{"compound": "amorphous In-Zn oxide (In:Zn = 1:1)", "system": "In atom (with a share of the trapped electrons; neighbours O at 2.08, 2.14 and 2.23 Å; nearest metal In at 2.83 Å; 1.76 Å from the defect) at an O vacancy (charge 0; the missing O was bonded to 3 In; nearest metals In at 1.8 Å, In at 1.9 Å, In at 2.7 Å, Zn at 3.0 Å and Zn at 3.3 Å)", "method": "HSE06 on r2SCAN geometries", "remark": "such values missed their lab check, which had only other elements; a learned potential made the glass; the sign means little, as η is near 1", "indium-115 quadrupolar coupling C_Q [MHz]": 284, "asymmetry ηQ of the quadrupole coupling tensor": 0.99}
{"compound": "a-Si3N4 slab terminated by NH2 (4.3 nm⁻²) and NH (4.3 nm⁻²)", "system": "(ethylcyclopentadienyl)(pyrrolyl)ruthenium adsorbed on a full inhibitor layer of acetylacetone (enol) (bound by Hacac + NH2* → C5H7O2* + NH3; 3.4 per nm²), 1.16 nm² cell", "method": "transition-state theory on HSE06-D3(BJ)//r2SCAN+rVV10", "remark": "not checked against measurements; one patch of a glass that a learned potential made; the slab has a lower form; with estimated vibrations", "Arrhenius activation energy of molecular desorption at 250 °C [eV]": 0.62, "log10 of the rate coefficient for molecular desorption in s⁻¹ at 150 °C": 10.5, "log10 of the rate coefficient for molecular desorption in s⁻¹ at 250 °C": 12.0, "log10 of the rate coefficient for molecular desorption in s⁻¹ at 350 °C": 12.9}